Calculated properties

formula; space group; system; functional; remark; result
polar orthorhombic HfO2; Pca21; zirconium replacing hafnium paired with aluminum replacing hafnium; DFT (r2SCAN); -; "E_bind for Al_{Hf}^{×} + Zr_{Hf}^{×} ⇌ (Al_{Hf}-Zr_{Hf})^{×} (> 0 is attractive) 0.01 eV; E_bind for Al_{Hf}′ + Zr_{Hf}^{×} ⇌ (Al_{Hf}-Zr_{Hf})′ (> 0 is attractive) 0.03 eV"
monoclinic ZrO2; P21/c; hafnium replacing zirconium paired with aluminum replacing zirconium; DFT (r2SCAN); "the host may rearrange around Al_Zr–Hf_Zr(+1); the host may rearrange around Al_Zr(+1)"; E_bind for Al_{Zr}^{•} + Hf_{Zr}^{×} ⇌ (Al_{Zr}-Hf_{Zr})^{•} (> 0 is attractive) 0.02 eV